Compound & Symmetry & System & Theory & Remark & Result \\
\hline
SnSe₂/SnSe₂ bilayer in AbC CbA registry with the top layer rotated in plane by 180° & - & under +4% biaxial strain, stacking listed bottom to top, anions in uppercase & DFT (LDA) & not checked against measurements & total energy relative to the AbC AcB stacking 168.26 meV per unit cell; interlayer spacing d (between the facing atomic planes) 3.757 Å \\
the gas-phase dissociation CuF2 → CuF + F & - & - & B2GP-PLYP-D3(BJ)//ωB97X-D3(BJ) & not checked against measurements & bond dissociation energy (BDE) at 0 K 3.29 eV \\
CH₃CCH on Si-terminated hexagonal MoSi₂(101̄1) & - & - & rev-vdW-DF2 & - & adsorption zero-point energy difference, adsorbed minus free state 0.1 eV; net charge of the adsorbed species by Bader analysis -1.53 e; work function shift on adsorption at 1 adsorbate per 1.07 nm² -0.39 eV; highest-frequency harmonic mode of the adsorbate 3004 1/cm \\
β-Si3N4(0001) with 6.0 NH2 and 6.0 NH per nm² & - & etch step (*N)2(*NH)Si(SH) + HF(g) → (*N)2SiF(SH) + *NH2 (HF breaking the Si-N back bond (to *NH)), 1.50 nm² cell & HSE06-D3(BJ)//r2SCAN+rVV10 with a ωB97M-V cluster correction & r2SCAN+rVV10 missed its lab check on barriers & intrinsic activation barrier (referenced to the adsorbed reactants) 2.13 eV; TS energy relative to isolated reactants 1.44 eV; activation barrier in the backward direction from an intermediate 0.89 eV \\
reaction ScHBr₂* + H* → ScBr₂* + H₂* on the Al/Sc-terminated Al₃Sc(111) surface & - & - & harmonic transition-state theory on rev-vdW-DF2 & this method missed its lab check on barriers; the saddle is only one stage's, and another may be higher; DFT didn't follow the whole path & log10 of the forward rate constant in s⁻¹ at 200 °C, per site at unit coverages 4.3; log10 of the forward rate constant in s⁻¹ at 300 °C, per site at unit coverages 5.9; log10 of the forward rate constant in s⁻¹ at 400 °C, per site at unit coverages 7.0; log10(k_rev/s⁻¹) at 300 °C, per site at unit coverages 9.8 \\
AlSb & - & Si_Sb, under the most favourable growth conditions for the dopant, Δμ_Si = 0 eV and Δμ_Sb = -0.48 eV relative to the elemental phases & r2SCAN+rVV10 with HSE06 band edges & not checked against measurements & formation energy at the VBM for charge state -1 1.24 eV; formation energy with the Fermi level at midgap 0.37 eV \\
gas-phase protolysis Ru(CH3)Cp(CO)2 + HI → RuCpI(CO)2 + CH4 & - & - & r2SCAN-D4//ωB97X-D3(BJ) & the same calculation in ωB97M-V missed its lab check on activation energies & enthalpy barrier at 298 K with respect to the free reactants on the singlet potential energy surface 59.4 kJ/mol \\
clean copper (111) surface & - & reaction Co(CO)3(NO) → Co(CO)3* + NO*, 0.88 nm² supercell, gas pressure 10 Pa & transition-state theory on optB88-vdW//r2SCAN+rVV10 & r2SCAN+rVV10 missed its lab check on sticking probabilities; a structure isn't fully relaxed; the product can fall back, so it assumes a further step that takes 1 s; with estimated vibrations & common logarithm of the net per-site reaction rate in s⁻¹ at 150 °C, competition from other reactions ignored -3.5; common logarithm of the net per-site reaction rate in s⁻¹ at 250 °C, competition from other reactions ignored -5.3; common logarithm of the net per-site reaction rate in s⁻¹ at 350 °C, competition from other reactions ignored -6.5; common logarithm of the net per-site reaction rate in s⁻¹ at 450 °C, competition from other reactions ignored -7.4 \\
Pca2_1 ZrO₂ (011) slab in vacuum (8 cation layers) & - & c-axis polarization, 2 H₂O added to each side of the slab, in-plane cell area 38 Å² & r2SCAN+rVV10 & not checked against measurements; it may have no barrier to the lower form; only metastable & mean length of the bonds from OH to its 2 coordinating metal ions at the negative polar termination 2.20 Å; average Bader charge of OH coordinated to 2 cations on the negatively polarized surface -0.72 e; average bond length of H₂O coordinated to 1 cation on the negatively polarized surface 2.28 Å; mean Bader charge on H₂O bonded to 1 cation at the negative polar face 0.03 e \\
Si & Fd-3m & Au on Si's site at the Lomer edge dislocation, Burgers vector 1/2⟨110⟩, line along ⟨110⟩, glide plane (001), core structure: 5/7 ring, one defect per 15.4 Å of line & DFT-r2SCAN & this method missed its lab check; the crystal between the cell's cores is strongly sheared & binding energy to the dislocation (positive = attractive) at a Fermi level 0.21 eV above the VBM 1.08 eV; binding energy to the dislocation (positive = attractive) at a Fermi level 0.54 eV above the VBM 1.28 eV \\
the reaction NH3* → NH2* + H* on Ru(0001) precovered with 1.3 (Cp) per nm² & - & 1.59 nm² cell & harmonic transition-state theory on optB88-vdW//rev-vdW-DF2 & the same calculation in rev-vdW-DF2 missed its lab check on clean surfaces' barriers; any barrier to entering the layer is left out & decadic logarithm of the reactive sticking coefficient at 300 °C in the absence of blocking by the layer -3.3 \\
KNb₄O₆ & P4/mmm, no. 123 & r2SCAN lattice parameters and atomic positions & r2SCAN + SOC + Boltzmann transport with a constant mean free path & the same calculation in r2SCAN missed its lab check & apparent charge-carrier density from the modulus of the mean Hall constant at 295 K 3.30 ×10²² cm⁻³; μ_H(295 K) per nm of mean free path 0.940 cm²/Vs \\
Al-doped rutile TiO₂ with 2 Al replacing Ti and 1 O vacancy per 16 formula units & - & lowest-energy config. found, (101) film, ε_biaxial = +1%, SG P1 & DFT-PBEsol & not checked against measurements; the rutile cell can't hold a distortion that may lower it; for one orientation of the dopants & theoretical energy gap 2.05 eV \\
GaN & - & (Vac_Ga + F_N) complex, charge 0, C1 but nearly Cs symmetry, atom: the defect's F, with 3 Ga as neighbours & HSE06 at r2SCAN's lattice & - & Einstein frequency along the stiffest axis (all other atoms fixed) 297 1/cm \\
SiO₂(101) (α-cristobalite, single SiOH: 4.9 nm⁻²) & - & surface O atom (bonded to Si, and to Al of the adsorbate; 0.3 Å below the adsorbate-free surface's top heavy atom) beside the adsorbed product of the step O-AlMe(OiPr)* + H → O-Al(OiPr)(CH2)* + H2 (earlier: AlMe2(OiPr) monomer binds at O-H and loses Me as CH4), adsorbed at an areal density of 0.61/nm² & HSE06 ΔSCF on r2SCAN+rVV10 geometries & its lab check passed, but had no case like this; the product may have lower forms & O 1s binding energy (referenced to the vacuum level of the adsorbate-free surface, calibrated to one measured line) 536.74 eV; O 1s CLS relative to the substrate component -1.21 eV \\
silicon–platinum neutral-atom pair in isolation & - & lowest electronic state found, classical scattering, repulsive part of the potential, Si projectile on a stationary Pt target, lab-frame energy & scalar-relativistic r2SCAN & not checked against measurements & nuclear stopping power per unit atomic number density at 114 eV 98.1 eV Å²; nuclear stopping power per unit atomic number density at 343 eV 187 eV Å²; nuclear stopping power per unit atomic number density at 1144 eV 329 eV Å²; nuclear stopping power per unit atomic number density at 3432 eV 501 eV Å² \\